Simulation summary

Mn2PtIn [F-43m], on the lattice of Mn2CoIn by LDA -> density of states within about 0.2 eV of the Fermi energy 0.893 states/eV per atom, mean carrier speed at the Fermi energy 2.005 10⁵ m/s, spin polarisation near the Fermi level -28.22 %, maximum site-projected spin moment 2.984 μ_B
Co2Pt2Ni3 [C2/m], +2.4% uniaxial strain along [010] by PBEsol+SOC -> density of states within about 0.2 eV of the Fermi energy 1.140 states/eV per atom, maximum site-projected spin moment 1.764 μ_B, largest single-atom μ$_{orb}$ (magnitude) 0.083 μ_B
Ba$_{3}$Ge$_{2}$Si$_{2}$ [Immm], at p = 1.5 GPa by PBEsol -> density of states within about 0.2 eV of the Fermi energy 0.579 states/eV per atom
Hf$_{2}$NbMo$_{3}$ intermetallic [R-3m], -2% isotropic strain within the (0001) plane by MVS -> density of states within about 0.2 eV of the Fermi energy 0.517 states/eV per atom
Sc$_{2}$Rh$_{4}$ZnIn intermetallic [R-3m] by r²SCAN -> density of states within about 0.2 eV of the Fermi energy 0.318 states/eV per atom, Hill shear modulus 73.68 GPa, isotropic Young's modulus in the Voigt–Reuss–Hill (VRH) scheme 192.6 GPa, second-order elastic constant C$_{11}$ 270.4 GPa, second-order elastic constant C$_{12}$ 118.2 GPa, second-order elastic constant C$_{13}$ 110.8 GPa
MgHfNbAg intermetallic [P4mm] by TM -> density of states within about 0.2 eV of the Fermi energy 0.698 states/eV per atom, mean carrier speed at the Fermi energy 3.680 10⁵ m/s
AgAuCu$_{3}$In intermetallic [P3m1] by PBEsol -> density of states within about 0.2 eV of the Fermi energy 0.287 states/eV per atom
PtAu2AgIn2 [R3m], at 4.5 GPa by r²SCAN -> density of states within about 0.2 eV of the Fermi energy 0.353 states/eV per atom
lanthanum lutetium silicide (LaLuSi$_{2}$) [Amm2] by HSEsol -> density of states within about 0.2 eV of the Fermi energy 0.540 states/eV per atom, mean carrier speed at the Fermi energy 4.079 10⁵ m/s
magnesium nickel gallium oxide (Mg$_{2}$NiGaO$_{6}$) [R3] by PBEsol -> density of states within about 0.2 eV of the Fermi energy 0.587 states/eV per atom, spin polarisation near the Fermi level -68.06 %, maximum site-projected spin moment 0.233 μ_B
WMo$_{7}$ intermetallic [Fm-3m] by HSE06 -> density of states within about 0.2 eV of the Fermi energy 1.038 states/eV per atom
U$_{2}$NiAgSn$_{2}$ intermetallic [P-6m2] by HSE06 -> density of states within about 0.2 eV of the Fermi energy 0.431 states/eV per atom, spin polarisation near the Fermi level 26.97 %, maximum site-projected spin moment 2.137 μ_B
YNi4SnAl2 [R-3m] by PBEsol -> density of states within about 0.2 eV of the Fermi energy 0.635 states/eV per atom, Hill shear modulus 42.39 GPa, isotropic Young's modulus in the Voigt–Reuss–Hill (VRH) scheme 112.1 GPa, second-order elastic constant C$_{11}$ 207.0 GPa, second-order elastic constant C$_{12}$ 92.81 GPa, second-order elastic constant C$_{13}$ 73.71 GPa
WRuCu intermetallic [I4mm] by AM05 -> density of states within about 0.2 eV of the Fermi energy 0.894 states/eV per atom, mean carrier speed at the Fermi energy 2.226 10⁵ m/s
Ta4Nb3W [P4/mmm] by LDA -> density of states within about 0.2 eV of the Fermi energy 1.260 states/eV per atom
SrCaIrPtSn4 [Amm2], -0.5% biaxial strain in the (001) plane by HSE06 -> density of states within about 0.2 eV of the Fermi energy 0.299 states/eV per atom, E$_{strained}$ − E$_{unstrained}$ 0.693 meV per atom, half-trace of the in-plane stress tensor (compression negative) -0.998 GPa